Computed values

Formula & System & Method & Remark & Hf 4f7/2 binding energy (referenced to the vacuum level of the adsorbate-free surface, calibrated to one measured line) [eV] \\
\hline
monoclinic HfO2(001) hydroxylated to 7.6 bridged OH groups/nm² & Hf atom (bonded to 4 Cl, and to 3 O of the surface) of intact adsorbed HfCl4, coverage 0.95 per nm² & r²SCAN ΔSCF on r²SCAN+rVV10 geometries & its lab check passed, but had no case like this; partly dissociated, with a bond stretched by over 18%; its calibration, in a metal, may not carry over; less sure for a transition metal in a compound & 21.97 \\